A Te dopant on a Sb site in Rb2SnSb2 [C2/c] (1 in 12) was studied in r²SCANh, where its calculated width of the largest electronic gap close to E_F equals 0.563 eV, its calculated E_LUMO − E_HOMO equals 0.528 eV, its total spin magnetic moment of the cell equals 1 μ_B and its largest local spin magnetic moment μ_spin equals 0.096 μ_B.

Within PBEsol, Cs2Tl3I5 [C2/m] is found to have an E_f of -1.11 eV/atom.

Hf3RhAu2Al3 [P-62m] was studied in vdW-DF-cx, where its D(E) averaged from about 0.2 eV below to about 0.2 eV above E_F equals 0.500 states/eV per atom.

Within HSE06, a S dopant on an As site (next to 4 Ga) in ordered Ga2.5Al1.5N3As [P3m1] (1 in 6) is found to have a D(E) averaged from about 0.4 eV below to about 0.4 eV above E_F of 0.055 states/eV per atom.

Neutral antisite Se on the Mo sublattice (site 3 of 4) in a sheet of TiMo4S8Se2 (30-atom cell) was studied in HSE06, where its calculated width of the largest electronic gap close to E_F equals 0.562 eV and its calculated E_LUMO − E_HOMO equals 0.065 eV.

Within SOGGA, Cs2SrMnBr6 [P-3m1] is found to have an effective mass of electrons of 2.48 mₑ.

Within optB86b-vdW, a neutral vacant Cu site in RuCo2CuAl4 [R-3m] (32-atom cell, from the pure elements) (remark: doubtful: it includes the strain energy of another functional's geometry) is found to have a ΔE_f of 0.26 eV.

A Fe dopant on a Cu site in NbIr2Cu [I4/mmm] (12.5% Fe) was studied in HSE06, where its D(E) averaged from about 0.4 eV below to about 0.4 eV above E_F equals 0.386 states/eV per atom, its degree of spin polarisation around E_F equals -1.19 %, its total spin magnetic moment of the cell equals 3.679 μ_B and its largest local spin magnetic moment μ_spin equals 3.425 μ_B.

A neutral vacant Ti site (site 2 of 2) in HfTi2VSi8 [P1] (36-atom cell, from the pure elements) was studied in r²SCAN+SOC (remark: doubtful: it includes the strain energy of another functional's geometry), where its ΔE_f equals 2.41 eV.

a (100)-oriented BeCdSe2 surface [Pmn21] (5.8 Å film) was studied in HSE06, where its surface energy γ equals 0.34 J m-2.

Neutral antisite Hg on the S sublattice (next to 4 Hg) in CdHg2S3 [I-4m2] (30-atom cell) was studied in HSE06, where its calculated width of the largest electronic gap close to E_F equals 1.468 eV.

ordered Zr1.5Ti0.5Ni2InSb [C2] was studied in PBEsol, where its formation energy referenced to the I-42d phases of Ti2Ni2InSb and Zr2Ni2InSb equals 10.95 meV atom⁻¹.

Within MACE-MPA-0 (machine-learned potential), the (100) surface of AlBP2 [Pmn21] (12.1 Å film) is found to have a surface energy γ of 0.40 J m-2.

Within PET-OMAD-S (machine-learned potential), BaMg6Ag2Au2 [Amm2] is found to have a shear modulus (VRH average) of 21.75 GPa, a Hill-averaged Young's modulus of 57.30 GPa, a maximum zone-centre vibrational frequency of the computational cell of 260.7 cm-1, a formation energy referenced to the P-6m2 phases of BaMg6Ag4 and BaMg6Au4 of -10.73 meV atom⁻¹, a VRH Poisson's ratio of 0.317 and an isotropic aggregate V_P of 3.620 km s⁻¹.

Within SG4, Ag3SiTe4 [Pmn21] is found to have a calculated band gap of 0.00 eV.

Within N12, Co5Pt2 [C2/m] (remark: doubtful: it includes the strain energy of another functional's geometry) is found to have an E_f of -0.05 eV/atom.

A neutral vacant O site in Hg2Zn2OF6 [Fd-3m] (44-atom cell) was studied in DD-RSH-CAM, where its calculated width of the largest electronic gap close to E_F equals 4.326 eV and its calculated E_LUMO − E_HOMO equals 4.326 eV.

magnesium pyrovanadate [C2/c] was studied in HSE06, where its calculated width of the largest electronic gap close to E_F equals 4.835 eV and its calculated E_LUMO − E_HOMO equals 4.835 eV.

An As dopant on a Sn site (4-fold site) in ordered SrMg2Sn1.5Ge0.5 [C222] (1 in 9) was studied in MACE-MPA-0 (machine-learned potential), where its energy of substitution equals -0.61 eV.

Within LDA, a two-dimensional crystal of CaMnCl6 [C2] (1 layer) is found to have an E_vac − E_VBM of 7.95 eV.

Within PBEsol, IrCo3Ni2 [P3m1] is found to have a lattice parameter a of 2.553 Å, a c of 12.02 Å, a crystal density of 11.90 g/cm³, a mean nearest-neighbour distance of 2.445 Å and a minimum interatomic distance of 2.414 Å.

A neutral vacant Al site (4-fold site) in ordered SrZn2In0.5Al1.5 [P-4m2] (30-atom cell) was studied in BEEF-vdW, where its D(E) averaged from about 0.4 eV below to about 0.4 eV above E_F equals 0.435 states/eV per atom.

Within r2SCAN, a neutral Sb-on-Ga antisite in GaAl3As2Sb2 [P-4m2] (32-atom cell) is found to have a mean outward relaxation of the nearest neighbours around the defect of 0.269 Å and a largest host-atom relaxation distance of 0.272 Å.

AgRhSnS4 [Imma] was studied in HSE06, where its calculated width of the largest electronic gap close to E_F equals 1.648 eV and its calculated E_LUMO − E_HOMO equals 1.648 eV.